DFT results

Calculations on the etch step (*Si)Si(OH)3 + H2O2(g) → *Si(OH) + Si(OH)4(g) (H2O2 breaking the last Si-Si back bond; once the site has reacted with 2 H2O) on Si(100)-(2×1), with one H on each dimer atom (1.18 nm² cell) with r²SCAN+rVV10 (remark: this method missed its lab check on barriers; a lower path may exist) yield a barrier height measured from the adsorbed state of 0.78 eV, a transition-state energy relative to the separated reactants of 0.27 eV and a reverse barrier height referenced to the adsorbed products of 6.08 eV.

With r²SCAN+rVV10, we obtain for the reaction HexSH → C6H13S* + H* (by S-H scission, opening one of the surface's Si-O bonds; HexSH = hexanethiol) on methylated amorphous SiO$_2$ as a model for SiOCH, with 2.8 Si–CH$_3$ nm⁻² and 1.4 OH nm⁻² (supercell area of 1.45 nm²) (remark: this method missed its lab check on barriers; one patch of a glass that a learned potential made; the slab may have a lower form) a barrier height measured from the adsorbed state of 1.84 eV and a transition-state energy relative to the separated reactants of 0.97 eV.